Simulation summary

With DFT (PBEsol), we obtain for Pb2SnSeTe2 (Cm) (-1.5% biaxial strain in the (100) plane) a strain energy of 2.709 meV per atom and an avg. in-plane stress (+ = tension) of -0.892 GPa.
Calculations on GeSiO4 (P21) (-0.8% biaxial strain in the (001) plane) with HSE06@PBE yield a calculated min. direct gap of 6.115 eV.